crystal  symmetry  case  method  result
NaTa7Sn2C6  P-3m1  -  r2SCAN  volumetric mass density 12.03 g/cm^3; E_compound − E_competing phases 56 meV per atom; cohesive energy 7.37 eV/atom; DOS(EF) 0.36 per eV per atom
W2Si  P4/nmm  -  vdW-DF-cx  volumetric mass density 14.99 g/cm^3; E_compound − E_competing phases 14 meV per atom; DOS(EF) 0.24 per eV per atom
Li2BaS2  I4/mmm, #139  sulfur vacancy (V_{S})  the study of a defect in DD-RSH-CAM (with r²SCAN's lattice and size correction)  DD-RSH-CAM energy separation between the deepest defect level and the nearer of the VBM and CBM 1.23 eV; anion-vacancy donor transition level below EC calculated with DD-RSH-CAM 0.56 eV
AlB2-type GdB2 (11-20)  -  -  r2SCAN  γ_surf 1.8 J/m^2
Cs2LaTh5O11N  P-3m1  -  HSE06  magnetic moment 0.0 μ_B/atom
Ni5Pd  Cmmm  (010) surface  r2SCAN  γ_surf 2.2 J/m^2
Li2MgBr4  Cmmm  -  r2SCAN  ion-clamped dielectric constant (r²SCAN) 3.21
GaB6  P-3m1, #164  -  r2SCAN  volume 9 A^3/atom